Computed values

Within HSE06, the Li–S complex (Li(Ga)–S(N)) in alpha-GaN (ground-state configuration in each charge state) (remark: not checked against measurements) is found to have a min eig(P_ij), elastic dipole tensor, q = +1, E_F − E_VBM = 0 (positive for expansion) of 10.1 eV, a middle eigenvalue of the elastic dipole tensor, charge state +1, E_F at the valence band maximum (positive for lattice expansion) of 17.9 eV and a largest principal elastic dipole component, q = +1, Fermi level referenced to and set at the VBM (positive sign for lattice dilation) of 19.5 eV. The Al–B complex (Al(Si)–B(Si)) in beta-Si3N4 (space group P6_3/m) (ground-state configuration in each charge state) was studied in DD-r²SCAN (remark: the supercell may bias an open shell's anisotropy; not checked against measurements), where its min eig(P_ij), elastic dipole tensor, q = -1, E_F − E_VBM = 0 (positive for expansion) equals -5.5 eV, its middle eigenvalue of the elastic dipole tensor, charge state -1, E_F at the valence band maximum (positive for lattice expansion) equals -3.9 eV and its largest principal elastic dipole component, q = -1, Fermi level referenced to and set at the VBM (positive sign for lattice dilation) equals -0.6 eV. Within DD-r²SCAN, the Cl–Ti complex (Cl(C)–Ti(Si)) in 4H-SiC (ground-state configuration in each charge state) (remark: not checked against measurements) is found to have a min eig(P_ij), elastic dipole tensor, q = +3, E_F − E_VBM = 0 (positive for expansion) of 0.9 eV, a middle eigenvalue of the elastic dipole tensor, charge state +3, E_F at the valence band maximum (positive for lattice expansion) of 31.2 eV and a largest principal elastic dipole component, q = +3, Fermi level referenced to and set at the VBM (positive sign for lattice dilation) of 31.2 eV. The Y–vacancy complex (Y(La)–V(O)) in A-La2O3 (ground-state configuration in each charge state) was studied in r2SCAN (remark: the supercell may bias an open shell's anisotropy; not checked against measurements), where its min eig(P_ij), elastic dipole tensor, q = +1, E_F − E_VBM = 0 (positive for expansion) equals -3.0 eV, its middle eigenvalue of the elastic dipole tensor, charge state +1, E_F at the valence band maximum (positive for lattice expansion) equals -1.9 eV and its largest principal elastic dipole component, q = +1, Fermi level referenced to and set at the VBM (positive sign for lattice dilation) equals -1.0 eV. Within HSE06, the Fe–vacancy complex (Fe(In)–V(In)) in zinc-blende InP (most stable configuration on the diffusion path) (remark: a rival form or path lies close; the same calculation in r2SCAN missed its lab check) is found to have a min eig(P_ij), elastic dipole tensor, q = -3, E_F − E_VBM = 0 (positive for expansion) of -11.6 eV, a middle eigenvalue of the elastic dipole tensor, charge state -3, E_F at the valence band maximum (positive for lattice expansion) of -11.0 eV and a largest principal elastic dipole component, q = -3, Fermi level referenced to and set at the VBM (positive sign for lattice dilation) of -10.3 eV. Within HSE06, a S-vacancy complex (S(C)–V(C)) in cubic diamond (C) (most stable configuration on the diffusion path) (remark: the same calculation in r2SCAN missed its lab check) is found to have a lowest eigenvalue of the elastic dipole tensor in charge state 0 (positive for lattice expansion) of -29.8 eV, an intermediate eigenvalue of the elastic dipole tensor in charge state 0 (positive for lattice expansion) of 19.1 eV and an elastic dipole tensor, max. principal value (q = 0, > 0 for expansion) of 19.1 eV. Within HSE06, the C–Sn complex (C(O)–Sn(In)) in cubic In2O3 (ground-state configuration in each charge state) (remark: the pair may not be bound; the supercell may bias an open shell's anisotropy; not checked against measurements) is found to have a min eig(P_ij), elastic dipole tensor, q = +2, E_F − E_VBM = 0 (positive for expansion) of -2.0 eV, a middle eigenvalue of the elastic dipole tensor, charge state +2, E_F at the valence band maximum (positive for lattice expansion) of 5.6 eV and a largest principal elastic dipole component, q = +2, Fermi level referenced to and set at the VBM (positive sign for lattice dilation) of 12.7 eV. The C–Cl complex (C(Al)–Cl(O)) in α-Al2O3 (ground-state configuration in each charge state) was studied in HSE06 (remark: not checked against measurements), where its min eig(P_ij), elastic dipole tensor, q = +2, E_F − E_VBM = 0 (positive for expansion) equals 6.2 eV, its middle eigenvalue of the elastic dipole tensor, charge state +2, E_F at the valence band maximum (positive for lattice expansion) equals 15.4 eV and its largest principal elastic dipole component, q = +2, Fermi level referenced to and set at the VBM (positive sign for lattice dilation) equals 47.3 eV.